{"compound": "4H-silicon carbide", "space_group": "P6₃mc", "system": "Cl_C defect, 4H phase, C h-site, charge state 0, spin moment 1 μB per defect, defect density 1e20 cm^-3, averaged over crystal directions", "method": "HSE06 (partly with r2SCAN force constants) + T-matrix and Boltzmann transport", "remark": "the same calculation in r2SCAN missed its lab check; leaves out scattering by the defect's spin or reorientation; from a small supercell, whose images affect the defect strongly", "lattice thermal conductivity reduction at 300 K [%]": 51, "300 K thermal resistivity rise due to defects [m K/kW]": 2.2}